Computed values

Crystal & Symmetry & Theory & Hole mass (harmonic mean over directions) [m_e] \\
\hline
tetragonal Pb3Zr2O7 & I4/mmm, no. 139 & DFT (PBEsol) & 0.528 \\